DFT results

Crystal	Symmetry	Case	Method	Atomic volume [Å³ per atom]
HgCd6Se3Te4	R3m, #160	-	r²SCAN	32.5
HgP2	Pna2_1, #33	uniaxial [001] strain of -1.5%	optB88-vdW	23.2